Calculated properties

NaLuTiO4 (P-42_1m, tetragonal); HSE06; computed smallest valence-to-conduction band separation at the same k-point: 4.21 eV